Simulation summary

We ran rev-vdW-DF2 on β-TiCl3 in P63/mcm (remark: has imaginary modes; open d shells are described poorly without a U) and found that its energy of a P3112 structure above this one is 0.018 eV/atom and its energy of a C2/m structure above this one is 0.016 eV/atom.